First-principles data

According to hybrid DFT (HSE06), RbCu(OH)<sub>4</sub> (C2/m, monoclinic) has a calculated minimum direct energy gap of 3.21 eV.
At the DFT (r2SCAN) level, CeZr<sub>2</sub>N<sub>4</sub> (Cmcm, orthorhombic) shows a net magnetization of 0.00 μ_B/atom.
At the DFT (r2SCAN) level, a neutral indium monovacancy in Zr<sub>7</sub>RhIn<sub>2</sub> (P4/mmm, tetragonal) (under indium-rich conditions) shows a defect formation energy of 3.93 eV.
At the r2SCAN+rVV10 level, Cs<sub>3</sub>HI<sub>2</sub> (Amm2, orthorhombic) shows a conduction-band density of states effective mass of 0.65 mₑ, a hole density-of-states effective mass of 10.46 mₑ, a minimum interband spacing to the next-higher band over near-edge electron states of 0.47 eV, an electron effective mass in the lightest direction of 0.57 mₑ, a largest principal value of the conduction-band effective mass tensor of 0.94 mₑ and a magnitude of the exchange splitting of the conduction band edge of 0.00 eV.
According to DFT (r2SCAN), NbCuAg (P-6m2, hexagonal) has a ΔH<sub>f</sub> of 0.18 eV per atom.
According to DFT (r2SCAN), the MnGe<sub>16</sub>MoSi<sub>6</sub>O<sub>48</sub> (01-1) surface (P1, triclinic) has a surface formation energy of 1.17 J m-2.
At the r2SCAN+rVV10 level, Mg<sub>2</sub>InAsTe<sub>2</sub> (Cmc2<sub>1</sub>, orthorhombic) shows a bulk modulus K of 43 GPa.
According to r2SCAN+rVV10, Cs<sub>6</sub>Tl<sub>2</sub>ScTe<sub>4</sub>F<sub>23</sub> (P2/m, monoclinic) has a D<sub>calc</sub> of 4.77 g/cm3 and a cohesive energy of 3.86 eV per atom.
According to hybrid DFT (HSE06), K<sub>4</sub>Mo<sub>2</sub>O<sub>7</sub>(O<sub>2</sub>) (P1, triclinic) has a calculated E<sub>gap</sub> of 4.90 eV.
According to r2SCAN+rVV10, the Sb<sub>3</sub>TeSe<sub>3</sub> (100) surface (I-43m, cubic) has a surface formation energy of 0.27 J m-2.
According to hybrid DFT (HSE06), FeSb8(BF4)7F36 (Pm) has a calculated E<sub>gap</sub> of 1.95 eV.
At the r2SCAN+rVV10 level, Zn<sub>3</sub>IO<sub>5</sub>F<sub>3</sub> (Cmmm, orthorhombic) shows a modulus of rigidity (G) of 53 GPa and a Young's modulus of elasticity of 142 GPa.
According to DFT (r2SCAN), La12BiMg3Al5Se27 (P1) has a ΔH<sub>f</sub> of -1.86 eV per atom.
At the r2SCAN+rVV10 level, K<sub>2</sub>SnTe<sub>5</sub> (I4/mcm, tetragonal) shows a D<sub>calc</sub> of 5.03 g/cm3, an energy relative to competing phases of -20 meV/atom and a cohesive energy of 2.88 eV per atom. Experiment gives it a density of 5.08 g/cm³ (tetragonal, direct density measurement).
According to DFT (r2SCAN), LiSn<sub>4</sub>Se<sub>8</sub> (R3m, rhombohedral) has a cell volume per atom of 26.3 A^3/atom.
At the r2SCAN (on a learned potential's structures, which DFT didn't relax again where its forces were small, with any size correction from that potential's own relaxations) level, CdB2O4 (P63) (ion: Cu, by: interstitial, directions: 1) shows an E<sub>m</sub> (Cu_i, lowest-barrier path) of 2.01 eV.
According to DFT (r2SCAN), the Zr<sub>2</sub>RuPd<sub>2</sub> (110) surface (I4/mmm, tetragonal) has a work function φ of 4.13 eV.
At the DFT (r2SCAN) level, a (100)-oriented surface of SiN (silicon mononitride) (Pnnm, orthorhombic) shows a surface formation energy of 2.08 J m-2.
At the DFT (r2SCAN) level, Sc<sub>3</sub>Hf<sub>6</sub>Co<sub>8</sub> (P2/m, monoclinic) shows a modulus of rigidity (G) of 72 GPa and a Young's modulus of elasticity of 183 GPa.
At the r2SCAN+rVV10 level, Co<sub>2</sub>Sn<sub>3</sub>Te<sub>3</sub> (P2<sub>1</sub>/c, monoclinic) shows a modulus of rigidity (G) of 57 GPa and a Young's modulus of elasticity of 139 GPa.
According to r2SCANh, MnAlSi<sub>62</sub> (R3m, rhombohedral) has a cell volume per atom of 20.2 A^3/atom.
According to DFT (r2SCAN), the (0001) surface of Pd5Tl3 (P-3m1) has a surface formation energy of 0.84 J m-2.
According to DFT (r2SCAN), ordered Ga<sub>1.125</sub>Al<sub>0.875</sub>O<sub>3</sub> (Pm, monoclinic) has a donor level depth E<sub>C</sub> − E<sub>D</sub> (hydrogenic model) of 62.9 meV, a donor Bohr radius of 11.7 Å and a total (electronic + ionic) dielectric constant ε<sub>0</sub> for screening of a point charge of 9.7.
According to HSE06+D3, CuIn4SbF20 (P-1) has a ΔH<sub>f</sub> of -2.36 eV per atom.
At the DFT-LDA level, SrZn3Al2 (Cmmm) shows a modulus of rigidity (G) of 45 GPa and a Young's modulus of elasticity of 110 GPa.
At the DFT (r2SCAN) level, Ba<sub>2</sub>Ac<sub>6</sub>N<sub>7</sub> (R-3m, rhombohedral) shows a D<sub>calc</sub> of 8.02 g/cm3, an energy relative to competing phases of 0 meV/atom, a cohesive energy of 5.07 eV per atom and a DOS at E<sub>F</sub> of 0.13 per eV per atom.
According to DFT (r2SCAN), LaPaSe<sub>2</sub> (R-3m, rhombohedral) has a ΔH<sub>f</sub> of -1.77 eV per atom.
According to DFT (r2SCAN), the (201) surface of Y2MgNSe2F (P-1) has a surface formation energy of 0.60 J m-2.
According to r2SCAN+rVV10, CaTbAlTe<sub>4</sub> (Pnma, orthorhombic) has a cell volume per atom of 35.0 A^3/atom.
According to DFT (PBEsol), a neutral tungsten monovacancy in LaY<sub>5</sub>W<sub>4</sub>Sb<sub>2</sub>O<sub>24</sub> (P2, monoclinic) has a total magnetic moment change ΔM upon vacancy formation of 0.00 μ_B.
At the r2SCAN+rVV10 level, ordered GeTe<sub>0.5</sub>Se<sub>0.5</sub> (R-3m, rhombohedral) shows a calculated E<sub>gap</sub> of 0.20 eV.
According to r2SCAN+rVV10, the Li<sub>2</sub>HgBr<sub>4</sub> (100) surface (Fd-3m, cubic) has an ionization potential (semilocal DFT) of 7.48 eV and an EA (semi-local DFT) of 5.32 eV.